First-principles data

Zn₂Al₂S₅ (zinc aluminum sulfide) (P2₁, monoclinic), T = 600 K
functional: r²SCAN
phonon thermal conductivity in the a direction inside one 100 nm grain: 2.0 W/(m K)
lattice contribution to the thermal conductivity along b within one grain of size 100 nm: 2.6 W/(m K)
c-axis κph within one 100 nm crystallite: 1.9 W/(m K)